Computed values

According to r2SCAN+rVV10//rev-vdW-DF2, SiN(CH3)2* + H* → HN(CH3)2* + Si* on the silicon-terminated (10-12) surface of NbSi2 (remark: not checked against measurements) has a reaction energy (each species adsorbed separately) of 0.51 eV. At the r2SCAN+rVV10 level, a shorted metal-ferroelectric-metal structure of Pca2_1 Hf0.5Zr0.5O2(001) with Mo(110) as top and bottom electrodes (8 cation planes thick, ordered alloy, bcc Mo strained to fit the film, abrupt single-domain model, polarization counted from cubic fluorite, with 1 O added for each outermost cation at its top interface, polarized toward the top interface) (remark: not checked against measurements; includes any change in the interface's reconstruction) shows an energy change from the stoichiometric interface (relative to O2 at 0 K, uncorrected) of -4.34 eV per O added. According to PBE0-D3(BJ)/SMD//B3LYP-D4, the aqueous cleavage of the Ga-O bond of [Ga(OH)3-OSi(OH)3]⁻ (a cluster model of a silicate of Ga) by HF with H3O⁺ (3 further explicit waters, etchant at 1 mol/L, its parts already together, a path on which the metal first binds the new group) (remark: this method missed its lab check; includes the metal's uptake of water; the metal may hold too few waters; forms with a further bridge, which can be much lower, were left out) has a Gibbs energy of the product complex relative to the separated reactants (25 °C) of -52.0 kJ/mol. According to r2SCAN+rVV10 on rescaled rev-vdW-DF2 geometries, inward diffusion of N at the Ru(0001) surface (the most weakly bound atom of an adsorbed layer of 5.2 N atoms/nm² (3 per cell), with the others left on the surface, from its most stable site up to 2.15 Å deep to that 2.15 to 4.3 Å deep) (remark: not checked against measurements) has an overall barrier (without zero-point energy) of 1.79 eV. According to B3LYP-D4/C-PCM, the intermediate in the aqueous cleavage of the Si-O bond of Si(OH)3-OPO(OH)2 (a cluster model of phosphosilicate glass) by F⁻ (3 further explicit waters, etchant at 1 mol/L, associative path; at this point: adduct) has a Si-O distance (bond to the leaving group) of 1.803 Å, a Si-F distance (new bond) of 1.723 Å and an angle between the new bond and the bond to the leaving group of 176 degrees. According to HSE06 on r2SCAN geometries, an O atom (bonded to 3 In; 3.82 Å from the defect) at interstitial H (charge -1; as a hydroxyl; nearest metals In at 2.4 Å, In at 2.4 Å, In at 2.5 Å, In at 2.9 Å and Ga at 3.0 Å) in amorphous indium gallium zinc oxide with an atomic ratio of In:Ga:Zn = 4:1:1 (remark: such values missed their lab check; a learned potential made the glass; metals trap two of the electrons, and in HSE06 such forms are almost never as stable as charge +1; includes a lasting rearrangement of the glass) has a quadrupole coupling C_Q of ¹⁷O of 4.82 MHz. At the CCSD(T)//ωB97X-D3(BJ) level, the gas-phase dissociative electron attachment e⁻ + Ti(OtBu) → Ti⁻ + OtBu (remark: not checked against measurements; a ground state's spin is unsure; spin-contaminated) shows a thermochemical threshold energy at 0 K of 4.33 eV. According to PBE0-D3(BJ)//ωB97X-D3(BJ), gaseous CaI (name: calcium monoiodide) (remark: not checked against measurements; probably a little low, as the bonds to iodine come out too short) has a vertical electron affinity of 1.16 eV and an anion vertical detachment energy of 1.25 eV. According to HSE06 on r2SCAN+rVV10 geometries, Hf substituting for Al at the 180° domain wall on (10-10) in wurtzite AlN (the zigzag inversion boundary IDB*, charge +1, one defect per 93 Å² of wall, wall moving held flat) (remark: not checked against measurements) has a barrier for the same area of wall without the defect of 3.071 eV. According to RPBE-D3//r2SCAN+rVV10, 2,2,6,6-tetramethyl-3,5-heptanedione (enol) adsorbed on hydroxylated monoclinic HfO2(-111), with 2.3 terminal OH and 2.3 bridging OH per nm² (coverage 0.57 per nm², intact) (remark: not checked against measurements; at best metastable, as a reacted form is lower in r2SCAN+rVV10) has an adsorption energy (negative if bound) of -1.30 eV. At the RPBE on r2SCAN+rVV10 geometries level, one Au atom on substrate-free graphene with a V6 hole (one C6 ring removed) and one F attached to each of its 6 rim atoms (remark: the same calculation in r2SCAN+rVV10 missed its lab check) shows an energy relative to the free atom (at the transition state for passing through) of 2.10 eV and an energy relative to an adatom on the pristine sheet (at the transition state for passing through) of 1.89 eV. According to PBEsol ΔSCF on r2SCAN+rVV10 geometries, a C atom (bonded to O, and to 2 Mo of the surface) of intact adsorbed CO on O-covered Mo(110) (0.50 ML, threefold sites, 2×1) (coverage 0.89 per nm²) has a core-level C 1s binding energy (from the Fermi level, calibrated to one measured line) of 285.34 eV.